Calculated properties

Formula & Symmetry & Theory & Fermi-level density of states [per eV per atom] \\
\hline
TmOsB2 & Pnma & DFT (r2SCAN) & 0.35 \\